DFT results

| compound | space group | system | functional | remark | result | observed |
|---|---|---|---|---|---|---|
| ZrTa7C8 | I4/mmm | - | MACE-MPA-0 (machine-learned potential) | - | polycrystalline shear modulus in the Voigt-Reuss-Hill approximation 219.3 GPa; isotropic Young's modulus in the Voigt–Reuss–Hill (VRH) scheme 548.8 GPa; elastic tensor component C11 727.3 GPa; elastic tensor component C12 187.7 GPa; elastic tensor component C13 188.8 GPa; elastic tensor component C33 727.6 GPa | - |
| RhCuAl3 | #164 | - | SevenNet-l3i5 (machine-learned potential) | - | polycrystalline shear modulus in the Voigt-Reuss-Hill approximation 39.88 GPa; isotropic Young's modulus in the Voigt–Reuss–Hill (VRH) scheme 108.4 GPa; elastic tensor component C11 175.3 GPa; elastic tensor component C12 101.7 GPa; elastic tensor component C13 89.61 GPa; elastic tensor component C33 252.1 GPa | - |
| Bi2FeAlO6 | #146 | - | MACE-MPA-0 (machine-learned potential) | not the ground state | polycrystalline shear modulus in the Voigt-Reuss-Hill approximation 48.40 GPa; isotropic Young's modulus in the Voigt–Reuss–Hill (VRH) scheme 125.8 GPa; elastic tensor component C11 220.6 GPa; elastic tensor component C12 106.4 GPa; elastic tensor component C13 38.21 GPa; elastic tensor component C33 164.9 GPa | - |
| niobium | - | - | CHGNet 0.3.0 (machine-learned potential) | - | polycrystalline shear modulus in the Voigt-Reuss-Hill approximation 9.61 GPa; isotropic Young's modulus in the Voigt–Reuss–Hill (VRH) scheme 28.15 GPa; elastic tensor component C11 163.5 GPa; elastic tensor component C12 116.0 GPa; elastic tensor component C44 4.70 GPa; Hill-averaged Poisson ratio 0.464 | shear modulus = 39 GPa (bcc), Young's modulus = 105 GPa (bcc, 298 K), C11 = 246 GPa (cubic, single crystal, 298 K), C12 = 134 GPa (cubic, single crystal, 298 K), C44 = 28.7 GPa (single crystal, 300 K), Poisson's ratio = 0.397 (bcc) |
| LaSc3N4 | #65 | - | PBE | doubtful | polycrystalline shear modulus in the Voigt-Reuss-Hill approximation 107.7 GPa; isotropic Young's modulus in the Voigt–Reuss–Hill (VRH) scheme 265.9 GPa; Hill-averaged Poisson ratio 0.234; longitudinal sound speed in the polycrystalline material 7.772 km/s; transverse acoustic velocity vT in polycrystalline form 4.577 km/s; elastic Debye temperature θD 637.1 K | - |
| TiTaNb2N4 | P3m1 | - | PET-MAD-S 1.6 (machine-learned potential) | - | polycrystalline shear modulus in the Voigt-Reuss-Hill approximation 190.8 GPa; isotropic Young's modulus in the Voigt–Reuss–Hill (VRH) scheme 455.7 GPa; elastic tensor component C11 513.8 GPa; elastic tensor component C12 159.0 GPa; elastic tensor component C13 75.59 GPa; elastic tensor component C33 589.7 GPa | - |
| Ga2AlAs3 | #8 | - | MACE-MPA-0 (machine-learned potential) | - | polycrystalline shear modulus in the Voigt-Reuss-Hill approximation 33.94 GPa; isotropic Young's modulus in the Voigt–Reuss–Hill (VRH) scheme 87.81 GPa | - |
| Mo2Pt2Cu | I4mm | - | SevenNet-0 (machine-learned potential) | - | polycrystalline shear modulus in the Voigt-Reuss-Hill approximation 55.25 GPa; isotropic Young's modulus in the Voigt–Reuss–Hill (VRH) scheme 152.8 GPa; elastic tensor component C11 309.1 GPa; elastic tensor component C12 174.8 GPa; elastic tensor component C13 187.6 GPa; elastic tensor component C33 246.3 GPa | - |
| TaNb2P3 | Cm | - | PET-OMat-S (machine-learned potential) | - | polycrystalline shear modulus in the Voigt-Reuss-Hill approximation 110.3 GPa; isotropic Young's modulus in the Voigt–Reuss–Hill (VRH) scheme 277.6 GPa | - |
| Al2SeS | #187 | - | PET-OMat-S+D3(BJ) (machine-learned potential) | - | polycrystalline shear modulus in the Voigt-Reuss-Hill approximation 18.36 GPa; isotropic Young's modulus in the Voigt–Reuss–Hill (VRH) scheme 46.20 GPa; elastic tensor component C11 97.44 GPa; elastic tensor component C12 30.19 GPa; elastic tensor component C13 11.25 GPa; elastic tensor component C33 33.04 GPa | - |
| MnFeNi2 | #47 | - | PET-OMat-S (machine-learned potential) | - | polycrystalline shear modulus in the Voigt-Reuss-Hill approximation 59.55 GPa; isotropic Young's modulus in the Voigt–Reuss–Hill (VRH) scheme 154.6 GPa; Hill-averaged Poisson ratio 0.298; longitudinal sound speed in the polycrystalline material 5.056 km/s; transverse acoustic velocity vT in polycrystalline form 2.714 km/s; elastic Debye temperature θD 397.2 K | - |
| lead selenide | #225 | at the lattice parameters of PbS | PBEsol | - | polycrystalline shear modulus in the Voigt-Reuss-Hill approximation 36.12 GPa; isotropic Young's modulus in the Voigt–Reuss–Hill (VRH) scheme 94.48 GPa; elastic tensor component C11 212.7 GPa; elastic tensor component C12 16.67 GPa; elastic tensor component C44 15.68 GPa; Hill-averaged Poisson ratio 0.308 | unstrained PbSe (Fm-3m): shear modulus = 25.3 GPa (300 K, ultrasonic pulse-echo), Young's modulus = 65.2 GPa (300 K, ultrasonic pulse-echo), Poisson's ratio = 0.29 (300 K, ultrasonic pulse-echo); unstrained PbSe (rock salt, Fm-3m): C11 = 123.7 GPa (298 K), C12 = 19.3 GPa (298 K), C44 = 16.42 GPa (195.8 K) |
| SiGe | #164 | - | GFN1-xTB (tight binding) | - | polycrystalline shear modulus in the Voigt-Reuss-Hill approximation 38.03 GPa; isotropic Young's modulus in the Voigt–Reuss–Hill (VRH) scheme 98.16 GPa; elastic tensor component C11 136.8 GPa; elastic tensor component C12 55.97 GPa; elastic tensor component C13 41.13 GPa; elastic tensor component C33 153.0 GPa | - |
| CsTiOSe | #25 | - | MACE-MPA-0 (machine-learned potential) | - | polycrystalline shear modulus in the Voigt-Reuss-Hill approximation 7.73 GPa; isotropic Young's modulus in the Voigt–Reuss–Hill (VRH) scheme 21.50 GPa | - |
| InScO3 | #12 | - | MACE-MPA-0 (machine-learned potential) | - | polycrystalline shear modulus in the Voigt-Reuss-Hill approximation 43.28 GPa; isotropic Young's modulus in the Voigt–Reuss–Hill (VRH) scheme 118.0 GPa | - |
| GaAlP2 | #115 | - | GFN1-xTB (tight binding) | - | polycrystalline shear modulus in the Voigt-Reuss-Hill approximation 36.13 GPa; isotropic Young's modulus in the Voigt–Reuss–Hill (VRH) scheme 92.36 GPa; elastic tensor component C11 123.2 GPa; elastic tensor component C12 32.48 GPa; elastic tensor component C13 52.87 GPa; elastic tensor component C33 102.1 GPa | - |